DFT results

According to a collision-limit estimate on r2SCAN-D4//PBE0-D3(BJ), the gas-phase reaction [AlMe2Br]2 → 2 AlMe2Br (remark: not checked against measurements) has a common logarithm of an upper bound on the high-pressure-limit rate constant in s⁻¹ at 200 °C of 5.8, a common logarithm of an upper bound on the high-pressure-limit rate constant in s⁻¹ at 300 °C of 8.1 and a common logarithm of an upper bound on the high-pressure-limit rate constant in s⁻¹ at 400 °C of 9.6.
According to a collision-limit estimate on ωB97M(2)//PBE0-D3(BJ), the gas-phase reaction AlH2(OEt) → AlH(OEt) + H (remark: not checked against measurements) has a common logarithm of an upper bound on the high-pressure-limit rate constant in s⁻¹ at 200 °C of -22.5, a common logarithm of an upper bound on the high-pressure-limit rate constant in s⁻¹ at 300 °C of -15.7 and a common logarithm of an upper bound on the high-pressure-limit rate constant in s⁻¹ at 400 °C of -10.8.
At the a collision-limit estimate on CCSD(T)//PBE0-D3(BJ) level, the gas-phase reaction SiHF3 → SiF3 + H (remark: not checked against measurements) shows a common logarithm of an upper bound on the high-pressure-limit rate constant in s⁻¹ at 200 °C of -29.8, a common logarithm of an upper bound on the high-pressure-limit rate constant in s⁻¹ at 300 °C of -21.6 and a common logarithm of an upper bound on the high-pressure-limit rate constant in s⁻¹ at 400 °C of -15.9.
According to a collision-limit estimate on CCSD(T)//PBE0-D3(BJ), the gas-phase reaction MnCp(CO)2(PF3) → MnCp(CO)2 + PF3 (remark: not checked against measurements; a ground state's spin is unsure) has a common logarithm of an upper bound on the high-pressure-limit rate constant in s⁻¹ at 200 °C of -4.7, a common logarithm of an upper bound on the high-pressure-limit rate constant in s⁻¹ at 300 °C of -0.3 and a common logarithm of an upper bound on the high-pressure-limit rate constant in s⁻¹ at 400 °C of 2.8.
According to a collision-limit estimate on PBE0-D3(BJ), the gas-phase reaction ZrCl3(OtBu) → ZrCl3 + OtBu (remark: not checked against measurements) has a common logarithm of an upper bound on the high-pressure-limit rate constant in s⁻¹ at 200 °C of -34.6, a common logarithm of an upper bound on the high-pressure-limit rate constant in s⁻¹ at 300 °C of -25.2 and a common logarithm of an upper bound on the high-pressure-limit rate constant in s⁻¹ at 400 °C of -18.6.
According to a collision-limit estimate on CCSD(T)//PBE0-D3(BJ), the gas-phase reaction ZrCp(NMe2)3 → Zr(NMe2)3 + Cp (remark: not checked against measurements) has a common logarithm of an upper bound on the high-pressure-limit rate constant in s⁻¹ at 200 °C of -25.0, a common logarithm of an upper bound on the high-pressure-limit rate constant in s⁻¹ at 300 °C of -17.1 and a common logarithm of an upper bound on the high-pressure-limit rate constant in s⁻¹ at 400 °C of -11.6.
At the a collision-limit estimate on PBE0-D3(BJ) level, the gas-phase reaction BiFCl2 → BiCl2 + F (remark: not checked against measurements) shows a common logarithm of an upper bound on the high-pressure-limit rate constant in s⁻¹ at 200 °C of -26.5, a common logarithm of an upper bound on the high-pressure-limit rate constant in s⁻¹ at 300 °C of -18.9 and a common logarithm of an upper bound on the high-pressure-limit rate constant in s⁻¹ at 400 °C of -13.7.
According to a collision-limit estimate on PBE0-D3(BJ), the gas-phase reaction Si(NiPr2)(OMe)3 → Si(OMe)3 + NiPr2 (remark: not checked against measurements) has a common logarithm of an upper bound on the high-pressure-limit rate constant in s⁻¹ at 200 °C of -23.4, a common logarithm of an upper bound on the high-pressure-limit rate constant in s⁻¹ at 300 °C of -15.7 and a common logarithm of an upper bound on the high-pressure-limit rate constant in s⁻¹ at 400 °C of -10.3.
According to a collision-limit estimate on r2SCAN-D4//PBE0-D3(BJ), the gas-phase reaction Ti(NMe2)2(OiPr)2 → Ti(NMe2)2(OiPr) + OiPr (remark: not checked against measurements) has a common logarithm of an upper bound on the high-pressure-limit rate constant in s⁻¹ at 200 °C of -27.0, a common logarithm of an upper bound on the high-pressure-limit rate constant in s⁻¹ at 300 °C of -18.7 and a common logarithm of an upper bound on the high-pressure-limit rate constant in s⁻¹ at 400 °C of -12.8.
According to a collision-limit estimate on ωB97M-V//PBE0-D3(BJ), the gas-phase reaction YCl2 → YCl + Cl (remark: not checked against measurements) has a common logarithm of an upper bound on the high-pressure-limit rate constant in s⁻¹ at 200 °C of -37.2, a common logarithm of an upper bound on the high-pressure-limit rate constant in s⁻¹ at 300 °C of -28.0 and a common logarithm of an upper bound on the high-pressure-limit rate constant in s⁻¹ at 400 °C of -21.6.
According to a collision-limit estimate on ωB97M(2)//PBE0-D3(BJ), the gas-phase reaction SiCl3(OiPr) → SiCl2(OiPr) + Cl (remark: not checked against measurements) has a common logarithm of an upper bound on the high-pressure-limit rate constant in s⁻¹ at 200 °C of -34.5, a common logarithm of an upper bound on the high-pressure-limit rate constant in s⁻¹ at 300 °C of -25.4 and a common logarithm of an upper bound on the high-pressure-limit rate constant in s⁻¹ at 400 °C of -19.1.
At the a collision-limit estimate on ωB97M-V//PBE0-D3(BJ) level, the gas-phase reaction Ga(nPr)Cl2 → GaCl2 + nPr (remark: not checked against measurements) shows a common logarithm of an upper bound on the high-pressure-limit rate constant in s⁻¹ at 200 °C of -13.8, a common logarithm of an upper bound on the high-pressure-limit rate constant in s⁻¹ at 300 °C of -7.9 and a common logarithm of an upper bound on the high-pressure-limit rate constant in s⁻¹ at 400 °C of -3.8.
At the a collision-limit estimate on ωB97M(2)//PBE0-D3(BJ) level, the gas-phase reaction SiMe3 → SiMe2 + Me (remark: not checked against measurements) shows a common logarithm of an upper bound on the high-pressure-limit rate constant in s⁻¹ at 200 °C of -10.8, a common logarithm of an upper bound on the high-pressure-limit rate constant in s⁻¹ at 300 °C of -5.7 and a common logarithm of an upper bound on the high-pressure-limit rate constant in s⁻¹ at 400 °C of -2.2.
At the a collision-limit estimate on r2SCAN-D4//PBE0-D3(BJ) level, the gas-phase reaction [LaF3]2 → 2 LaF3 (remark: not checked against measurements) shows a common logarithm of an upper bound on the high-pressure-limit rate constant in s⁻¹ at 200 °C of -3.8, a common logarithm of an upper bound on the high-pressure-limit rate constant in s⁻¹ at 300 °C of 0.1 and a common logarithm of an upper bound on the high-pressure-limit rate constant in s⁻¹ at 400 °C of 2.9.
At the a collision-limit estimate on CCSD(T)//PBE0-D3(BJ) level, the gas-phase reaction MoCl5Br → MoCl5 + Br (remark: not checked against measurements) shows a common logarithm of an upper bound on the high-pressure-limit rate constant in s⁻¹ at 200 °C of 10.8, a common logarithm of an upper bound on the high-pressure-limit rate constant in s⁻¹ at 300 °C of 11.8 and a common logarithm of an upper bound on the high-pressure-limit rate constant in s⁻¹ at 400 °C of 12.6.
According to a collision-limit estimate on r2SCAN-D4//PBE0-D3(BJ), the gas-phase reaction ZnCl(hmds) → ZnCl + hmds (hmds: bis(trimethylsilyl)amido) (remark: not checked against measurements) has a common logarithm of an upper bound on the high-pressure-limit rate constant in s⁻¹ at 200 °C of -20.5, a common logarithm of an upper bound on the high-pressure-limit rate constant in s⁻¹ at 300 °C of -13.5 and a common logarithm of an upper bound on the high-pressure-limit rate constant in s⁻¹ at 400 °C of -8.6.
At the a collision-limit estimate on CCSD(T)//PBE0-D3(BJ) level, the gas-phase reaction InH2F → InHF + H (remark: not checked against measurements) shows a common logarithm of an upper bound on the high-pressure-limit rate constant in s⁻¹ at 200 °C of -15.3, a common logarithm of an upper bound on the high-pressure-limit rate constant in s⁻¹ at 300 °C of -9.7 and a common logarithm of an upper bound on the high-pressure-limit rate constant in s⁻¹ at 400 °C of -5.8.
At the a collision-limit estimate on PBE0-D3(BJ) level, the gas-phase reaction [Sn(OEt)4]2 → 2 Sn(OEt)4 (remark: not checked against measurements) shows a common logarithm of an upper bound on the high-pressure-limit rate constant in s⁻¹ at 200 °C of 6.0, a common logarithm of an upper bound on the high-pressure-limit rate constant in s⁻¹ at 300 °C of 8.6 and a common logarithm of an upper bound on the high-pressure-limit rate constant in s⁻¹ at 400 °C of 10.3.
At the a collision-limit estimate on r2SCAN-D4//PBE0-D3(BJ) level, the gas-phase reaction Hf(NMe2)3(dmae) → Hf(NMe2)3 + dmae (dmae: 2-dimethylaminoethoxo) (remark: not checked against measurements) shows a common logarithm of an upper bound on the high-pressure-limit rate constant in s⁻¹ at 200 °C of -32.3, a common logarithm of an upper bound on the high-pressure-limit rate constant in s⁻¹ at 300 °C of -22.9 and a common logarithm of an upper bound on the high-pressure-limit rate constant in s⁻¹ at 400 °C of -16.4.
According to a collision-limit estimate on ωB97M-V//PBE0-D3(BJ), the gas-phase reaction InH3 → InH2 + H (remark: not checked against measurements) has a common logarithm of an upper bound on the high-pressure-limit rate constant in s⁻¹ at 200 °C of -16.6, a common logarithm of an upper bound on the high-pressure-limit rate constant in s⁻¹ at 300 °C of -10.7 and a common logarithm of an upper bound on the high-pressure-limit rate constant in s⁻¹ at 400 °C of -6.6.
According to a collision-limit estimate on CCSD(T)//PBE0-D3(BJ), the gas-phase reaction GaF3(AsH3) → GaF3 + AsH3 (remark: not checked against measurements) has a common logarithm of an upper bound on the high-pressure-limit rate constant in s⁻¹ at 200 °C of 9.2, a common logarithm of an upper bound on the high-pressure-limit rate constant in s⁻¹ at 300 °C of 10.5 and a common logarithm of an upper bound on the high-pressure-limit rate constant in s⁻¹ at 400 °C of 11.4.
According to a collision-limit estimate on CCSD(T)//PBE0-D3(BJ), the gas-phase reaction La(SiMe3)Cl2 → LaCl2 + SiMe3 (remark: not checked against measurements) has a common logarithm of an upper bound on the high-pressure-limit rate constant in s⁻¹ at 200 °C of -6.8, a common logarithm of an upper bound on the high-pressure-limit rate constant in s⁻¹ at 300 °C of -2.3 and a common logarithm of an upper bound on the high-pressure-limit rate constant in s⁻¹ at 400 °C of 0.8.
According to a collision-limit estimate on CCSD(T)//PBE0-D3(BJ), the gas-phase reaction SiF3(iPr-amd) → SiF3 + iPr-amd (iPr-amd: N,N'-diisopropylacetamidinato) (remark: not checked against measurements) has a common logarithm of an upper bound on the high-pressure-limit rate constant in s⁻¹ at 200 °C of -30.6, a common logarithm of an upper bound on the high-pressure-limit rate constant in s⁻¹ at 300 °C of -21.6 and a common logarithm of an upper bound on the high-pressure-limit rate constant in s⁻¹ at 400 °C of -15.4.
At the a collision-limit estimate on ωB97M-V//PBE0-D3(BJ) level, the gas-phase reaction Hf(MeCp)Me3 → Hf(MeCp)Me2 + Me (remark: not checked against measurements) shows a common logarithm of an upper bound on the high-pressure-limit rate constant in s⁻¹ at 200 °C of -18.1, a common logarithm of an upper bound on the high-pressure-limit rate constant in s⁻¹ at 300 °C of -11.7 and a common logarithm of an upper bound on the high-pressure-limit rate constant in s⁻¹ at 400 °C of -7.3.